First-principles data

formula & space group & system & theory & electron affinity χ [eV] \\
\hline
C6H8CdI2N4 & C2/c, monoclinic & (201) face, outermost layer H, subsurface H (out of NH), C, C, half a layer of I, C, N (out of NH), H and N, from the bulk band edges & r²SCAN+rVV10 & 1.80 \\